Calculated properties

ordered AlP₀.₂₅As₀.₇₅ (I4̄2m, tetragonal), neutral antisite Al on the P sublattice (Al_P), 64-site supercell, all Δμ = 0 relative to the elemental phases by PET-OMat-S+D3(BJ) (machine-learned potential) => ΔEf 4.12 eV
Ga₇P₃As₂Sb₂ (P1, triclinic), neutral missing Ga atom (v_Ga) (site 1 of 7), 28-site supercell, all Δμ = 0 relative to the elemental phases by PBEsol => ΔEf 2.10 eV
Sn₂Pt₃SSe₉ (P3m1, trigonal), neutral missing Se atom (v_Se) (site 3 of 9), 45-site supercell, all Δμ = 0 relative to the elemental phases by r2SCAN+D3(BJ) => ΔEf 2.25 eV
ordered TaW₁.₅Mo₁.₅ (Pmm2, orthorhombic), neutral O interstitial (Oᵢ), 32-site supercell, all Δμ = 0 relative to the elemental phases by r2SCAN+D3(BJ)-ATM (remark: doubtful: it includes the strain energy of another functional's geometry) => ΔEf -0.92 eV